{"formula": "CGdRh4", "sg": "No. 191", "xc": "PBE+U", "lattice constant a [Å]": 5.364, "lattice constant c [Å]": 7.338}
{"formula": "LiMnAsO4", "sg": "Pnma", "case": "+0.5% uniaxial strain along [001]", "xc": "PBE", "remark": "not the ground state", "lattice constant a [Å]": 10.81, "lattice constant b [Å]": 6.216, "lattice constant c [Å]": 4.999, "density [g/cm³]": 3.969, "mean distance to the nearest neighbour [Å]": 1.845, "shortest distance from As to its first shell of neighbours [Å]": 1.701}
{"formula": "ordered TlCl0.5Br0.5", "sg": "No. 166", "xc": "PBEsol", "lattice constant a [Å]": 4.559, "lattice constant c [Å]": 22.28, "density [g/cm³]": 6.510, "mean distance to the nearest neighbour [Å]": 3.197}
{"formula": "F3Li2Na", "sg": "No. 10", "xc": "PBEsol", "lattice constant a [Å]": 5.217, "lattice constant b [Å]": 3.000, "lattice constant c [Å]": 7.379, "density [g/cm³]": 2.699, "mean distance to the nearest neighbour [Å]": 2.088, "β of the conventional cell [°]": 90.13}
{"formula": "KLaO6Zr2", "sg": "No. 121", "case": "-1.2% isotropic strain within the (001) plane", "xc": "r2SCAN", "lattice constant a [Å]": 5.677, "lattice constant c [Å]": 8.486, "density [g/cm³]": 5.542, "mean distance to the nearest neighbour [Å]": 2.193, "shortest distance from K to its first shell of neighbours [Å]": 2.774, "longest distance from K to its first shell of neighbours [Å]": 3.544}
{"formula": "AlAuO2", "sg": "No. 160", "case": "at a pressure of 4.5 GPa", "xc": "PBE", "lattice constant a [Å]": 2.863, "lattice constant c [Å]": 18.78, "density [g/cm³]": 9.565, "mean distance to the nearest neighbour [Å]": 1.979, "mean distance from the Au site to its first shell of neighbours [Å]": 2.170}
{"formula": "Ga4Al4As7Sb", "sg": "Pm", "xc": "PBEsol", "lattice constant a [Å]": 7.016, "lattice constant b [Å]": 4.057, "lattice constant c [Å]": 13.43, "density [g/cm³]": 4.559, "mean distance to the nearest neighbour [Å]": 2.464, "β of the conventional cell [°]": 100.1}
{"formula": "ordered Sn0.3Si0.7", "sg": "No. 160", "xc": "PBEsol", "lattice constant a [Å]": 4.077, "lattice constant c [Å]": 50.12, "density [g/cm³]": 3.817, "mean distance to the nearest neighbour [Å]": 2.456, "shortest distance from Sn to its first shell of neighbours [Å]": 2.539, "longest distance from Sn to its first shell of neighbours [Å]": 2.599}
{"formula": "Ta2WRu9", "sg": "P4/mmm", "case": "-0.5% biaxial strain in the (001) plane", "xc": "PBEsol", "lattice constant a [Å]": 3.819, "lattice constant c [Å]": 11.61, "density [g/cm³]": 14.27, "mean distance to the nearest neighbour [Å]": 2.692, "shortest distance from W to its first shell of neighbours [Å]": 2.684, "longest distance from W to its first shell of neighbours [Å]": 2.701}
{"formula": "Cu3Pt", "sg": "No. 221", "xc": "PBE", "lattice constant a [Å]": 3.730, "density [g/cm³]": 12.35, "mean distance to the nearest neighbour [Å]": 2.637, "shortest distance from Pt to its first shell of neighbours [Å]": 2.637, "longest distance from Pt to its first shell of neighbours [Å]": 2.637, "experiment": "a = 3.682 Å (ordered Cu3Au type)"}
{"formula": "CaMn3O9Sr2", "sg": "No. 42", "xc": "PBE+U", "lattice constant a [Å]": 7.645, "lattice constant b [Å]": 22.93, "lattice constant c [Å]": 7.809}
{"formula": "ordered Sn0.125Si0.875C", "sg": "No. 160", "case": "-1% isotropic strain within the (0001) plane", "xc": "PBE", "lattice constant a [Å]": 3.125, "lattice constant c [Å]": 62.36, "density [g/cm³]": 3.887, "mean distance to the nearest neighbour [Å]": 1.900, "shortest distance from Si to its first shell of neighbours [Å]": 1.851, "longest distance from Si to its first shell of neighbours [Å]": 1.912}